Formula, Symmetry, System, Functional, Remark, Result, expt.
Hf6V2Ge, P1, -, r²SCAN, -, ρ_calc 11.81 g/cm^3; formation energy with respect to competing phases 62 meV atom⁻¹; cohesive energy 5.89 eV per atom; density of states at the Fermi energy 0.75 per eV per atom, -
LiMnP, R-3m, -, r²SCANh, -, net magnetic moment μ 0.00 μB per atom, -
Zr3CO4, R-3m, -, r²SCAN+rVV10, -, ΔHf -3.00 eV per atom, -
Ru2WO6, P2_1/c, -, r²SCAN, -, ΔHf -1.58 eV per atom, -
CoNi2, P-3m1, -, r²SCAN, -, net magnetic moment μ 1.10 μB per atom, -
FePdPtCr2Te4, P3m1, -, r²SCAN, the magnetic order is undecided, net magnetic moment μ 0.31 μB per atom, -
Sc4Se5, P-1, -, r²SCAN+rVV10, -, net magnetic moment μ 0.00 μB per atom, -
WNi3P4, P-6m2, -, r²SCAN+rVV10, -, average volume per atom 12.8 Å³/atom, -
MnSnS2, Pnma, -, r²SCAN+rVV10, -, largest atomic magnetic moment 4.09 μ_B; saturation magnetization 0.00 T; energy advantage of parallel spin alignment over the best alternative arrangement -105 meV per magnetic atom, -
Na2Hg3Ge2, R-3m, -, r²SCAN, -, average volume per atom 32.6 Å³/atom, -
Th2IrTe, P63/mmc, -, r²SCAN+rVV10, -, average volume per atom 29.2 Å³/atom, -
Y2IrO5, P-4m2, -, r²SCAN, the magnetic order is undecided, largest atomic magnetic moment 0.53 μ_B; saturation magnetization 0.11 T; magnitude of the spin polarisation P at the Fermi energy 99 %; energy advantage of parallel spin alignment over the best alternative arrangement 0.0 meV per magnetic atom, -
V3Ni20B6, Fm-3m, -, r²SCAN, -, average volume per atom 9.6 Å³/atom, -
UIr2, P6_3/mmc, -, derived from the RPA on the volume (on r²SCAN's orbitals), -, density calculated in the random-phase approximation 20.10 g/cm^3, "UIr2 (MgCu2 type (C15), Fd-3m): density 19.62 g/cm³ (293 K, X-ray powder diffraction)"
Nd2Zr3N3, P4/nmm, -, r²SCAN, -, ΔHf -1.41 eV per atom, -
NiCoMnMo4B7N7SeS7Br3Cl3, P3, -, r²SCAN+rVV10, -, ΔHf -1.15 eV per atom, -
Mo4O3(PO4)2, P-1, -, r²SCAN+U, -, modulus of rigidity (G) 60 GPa; Young's modulus E 156 GPa, -
NdZr3Ta2, Cmcm, -, r²SCAN, -, ρ_calc 9.37 g/cm^3; formation energy with respect to competing phases 75 meV atom⁻¹; density of states at the Fermi energy 1.06 per eV per atom, -
GaMoTe2, F-43m, -, r²SCAN+rVV10, -, average volume per atom 34.9 Å³/atom, -
MgWAg2, Pmma, no spin, r²SCAN, -, average volume per atom 17.1 Å³/atom, -
BiAsS3, P21/c, -, r²SCAN+rVV10, -, average volume per atom 24.2 Å³/atom, -
Na2OsF7, P2_1/c, -, r²SCAN, -, net magnetic moment μ 0.00 μB per atom, -
SrCa2Fe6As6, C2/m, -, "r²SCAN+DMFT at 600 K with a fixed double counting, paramagnetic", -, charge gap of the paramagnetic DMFT solution 0.0 eV; highest DMFT-calculated instantaneous local moment along the quantization axis 2.15 μ_B; largest dynamically screened local magnetic moment along a single axis in the paramagnetic phase (DMFT) 1.21 μ_B, -
Mg3RuSn, R-3m, -, r²SCAN+rVV10, -, average volume per atom 23.1 Å³/atom, -
BaMg2Sn, P4/nmm, -, r²SCAN, -, ρ_calc 4.01 g/cm^3; formation energy with respect to competing phases 47 meV atom⁻¹; cohesive energy 2.66 eV per atom; density of states at the Fermi energy 0.27 per eV per atom, -
bromine pentafluoride, P2_1/c, -, HSE, -, calculated Eg^dir 5.39 eV, -
BeGeSb2, I-42d, (116) surface, r²SCAN+rVV10, -, surface formation energy 0.87 J m-2, -
ZrNb2Fe5, R-3m, -, r²SCAN, -, net magnetic moment μ 1.30 μB per atom, -
Mn2FeOsO6(0001) surface, R3, -, r²SCAN+U, may be polar, surface formation energy 1.01 J m-2, -
FeCoGe2, P-3m1, -, r²SCAN, -, ρ_calc 7.54 g/cm^3; formation energy with respect to competing phases 164 meV atom⁻¹; cohesive energy 4.24 eV per atom; density of states at the Fermi energy 0.56 per eV per atom, -
LaNdMn2As2Te2, Pmm2, -, HSE, 4f levels left out, calculated Eg^dir 0.72 eV; calculated Eg (with SOC) 0.58 eV, -
YZn4Ge2, P63/mmc, -, r²SCAN, -, average volume per atom 19.6 Å³/atom, -